Computed values

DFT (r2SCAN) run on SiO2(10-12) surface (space group No. 169) (remark: may be polar) finished: surface energy γ = 1.67 J/m2 [experimental value: SiO2 (phase not stated): mean surface energy = 0.3 J/m²]
DFT-LDA run on Ni2CoHoB2(111) surface (space group No. 65), non-spin-polarized finished: surface energy γ = 2.42 J/m2
DFT (r2SCAN) run on Ta2N3Cl(001) surface (space group No. 69) finished: surface energy γ = 0.24 J/m2
DFT (r2SCAN) run on Nb2YK2CsO8(01-12) surface (space group No. 164) finished: surface energy γ = 0.48 J/m2
DFT (r2SCAN) run on T2-Ta5SiB2(102) surface finished: surface energy γ = 3.15 J/m2
r2SCAN+rVV10 run on Al2Sc6O(311) surface (space group No. 225) finished: surface energy γ = 1.69 J/m2
DFT (r2SCAN) run on AlScYLaO6(010) surface (space group No. 2) finished: surface energy γ = 1.42 J/m2
DFT (r2SCAN) run on ordered In0.8Ga0.2N(530) surface (space group No. 36) finished: surface energy γ = 1.56 J/m2